{"formula": "AgCuGeHgS4", "sg": "I-4", "xc": "HSE06 hybrid DFT", "calculated band gap [eV]": 1.04}